Calculated properties

compound & symmetry & theory & theoretical E_gap [eV] \\
\hline
Br₂IZr & Pmmn & hybrid DFT (HSE06) & 0.88 \\
BeCuInS₃ & P2₁ & DFT (r2SCAN) & 1.33 \\